Simulation summary

demicheleite-(I) (BiSI), Cl dopant on an I site (ClI), 1 in 8 by rev-vdW-DF2 -> substitution energy -0.39 eV
zinc-blende GaN (space group F-43m), As substituting for N, 1 in 27 by PBEsol (remark: doubtful: it includes the strain energy of another functional's geometry) -> substitution energy 3.08 eV